First-principles data

[r2SCAN with HSE06's shift] amorphous Al71Si22Hf7 oxynitride with 23% N (remark: a learned potential made the glass): theoretical Tauc bandgap Eg = 4.75 eV, refractive index n at λ = 633 nm = 1.792
[r2SCAN with HSE06's shift] a-Si49Te51 (remark: a learned potential made the glass; this method failed a lab check: Tauc gap, between like materials): theoretical Tauc bandgap Eg = 1.11 eV
[r2SCAN with HSE06's shift] a-Zr0.33Si0.31La0.25Ti0.11O1.875 (remark: a learned potential made the glass): theoretical Tauc bandgap Eg = 4.71 eV, refractive index n at λ = 633 nm = 1.955
[r2SCAN with HSE06's shift] a-ZrOxNy (N/(N+O) = 0.5) (remark: a learned potential made the glass): theoretical Tauc bandgap Eg = 2.99 eV, refractive index n at λ = 633 nm = 2.614
[r2SCAN with HSE06's shift] a-Si0.7Ca0.24B0.06OxNy (N/(N+O) = 0.68) (remark: a learned potential made the glass): theoretical Tauc bandgap Eg = 4.63 eV, refractive index n at λ = 633 nm = 1.893
[r2SCAN with HSE06's shift] a-Si0.62B0.22Zr0.16O1.89 (remark: a learned potential made the glass): theoretical Tauc bandgap Eg = 5.98 eV, refractive index n at λ = 633 nm = 1.581
[r2SCAN with HSE06's shift] a-Hf0.87Y0.13OxNy (N/(N+O) = 0.24) (remark: a learned potential made the glass): theoretical Tauc bandgap Eg = 3.69 eV, refractive index n at λ = 633 nm = 2.277
[r2SCAN with HSE06's shift] amorphous Hf86Al14 oxide (remark: a learned potential made the glass): theoretical Tauc bandgap Eg = 5.54 eV, refractive index n at λ = 633 nm = 2.043
[r2SCAN with HSE06's shift] a-Zr0.56Hf0.17Si0.17Y0.1O1.95 (remark: a learned potential made the glass): theoretical Tauc bandgap Eg = 5.32 eV, refractive index n at λ = 633 nm = 2.037
[r2SCAN with HSE06's shift] a-As11Ge48Se14Te27 (remark: a learned potential made the glass; this method failed a lab check: Tauc gap, between like materials): theoretical Tauc bandgap Eg = 0.379 eV
[r2SCAN with HSE06's shift] a-Ge45Se36Te19 (remark: a learned potential made the glass; this method failed a lab check: Tauc gap, between like materials): theoretical Tauc bandgap Eg = 0.837 eV
[r2SCAN with HSE06's shift] amorphous As22Ga20Se36S22 (remark: a learned potential made the glass; this method failed a lab check: Tauc gap, between like materials): theoretical Tauc bandgap Eg = 1.59 eV
[r2SCAN with HSE06's shift] a-Hf0.67Al0.28Zr0.05OxNy (N/(N+O) = 0.31) (remark: a learned potential made the glass): theoretical Tauc bandgap Eg = 3.95 eV, refractive index n at λ = 633 nm = 2.211
[r2SCAN with HSE06's shift] a-Si0.88Ba0.12OxNy (N/(N+O) = 0.55) (remark: a learned potential made the glass): theoretical Tauc bandgap Eg = 4.73 eV, refractive index n at λ = 633 nm = 1.812
[r2SCAN with HSE06's shift] a-Hf0.77Ti0.13Si0.1O2 (remark: a learned potential made the glass): theoretical Tauc bandgap Eg = 4.31 eV, refractive index n at λ = 633 nm = 2.069
[r2SCAN with HSE06's shift] a-Zr0.78Mg0.22O1.78 (remark: a learned potential made the glass): theoretical Tauc bandgap Eg = 5.16 eV, refractive index n at λ = 633 nm = 2.118
[r2SCAN with HSE06's shift] a-Hf0.62Al0.38O1.81 (remark: a learned potential made the glass): theoretical Tauc bandgap Eg = 5.61 eV, refractive index n at λ = 633 nm = 1.964
[r2SCAN with HSE06's shift] a-As8Ge47Se45 (remark: a learned potential made the glass; this method failed a lab check: Tauc gap, between like materials): theoretical Tauc bandgap Eg = 0.811 eV
[r2SCAN with HSE06's shift] amorphous Ag20Sb16Te38Se26 (remark: a learned potential made the glass; this method failed a lab check: Tauc gap, between like materials): theoretical Tauc bandgap Eg = 0.478 eV
[r2SCAN with HSE06's shift] a-B0.7Al0.3O1.5 (remark: a learned potential made the glass): theoretical Tauc bandgap Eg = 7.32 eV, refractive index n at λ = 633 nm = 1.525
[r2SCAN with HSE06's shift] a-Hf0.71Al0.19Sr0.1O1.805 (remark: a learned potential made the glass): theoretical Tauc bandgap Eg = 5.56 eV, refractive index n at λ = 633 nm = 1.990
[r2SCAN with HSE06's shift] a-Al0.77Y0.12K0.11O1.39 (remark: a learned potential made the glass): theoretical Tauc bandgap Eg = 5.67 eV, refractive index n at λ = 633 nm = 1.661
[r2SCAN with HSE06's shift] melt-quenched amorphous 32.5Nb₂O₅–30.1Ta₂O₅–37.4TiO₂ (mol%) (remark: a learned potential made the glass): theoretical Tauc bandgap Eg = 4.21 eV, refractive index n at λ = 633 nm = 2.191
[r2SCAN with HSE06's shift] a-Al0.43B0.3Si0.27OxNy (N/(N+O) = 0.05) (remark: a learned potential made the glass): theoretical Tauc bandgap Eg = 6.28 eV, refractive index n at λ = 633 nm = 1.571